Task: estimate the HSE06-D3//r2SCAN+rVV10 result for H$_2$O on α-cristobalite SiO$_2$(101) with 4.9 NH$_2$/nm² (undissociated, 0.61 molecules/nm²) (remark: not checked against measurements; the surface is metastable, as it has a lower form).
Answer: E$_{ads}$ (negative for stable adsorption) -0.53 eV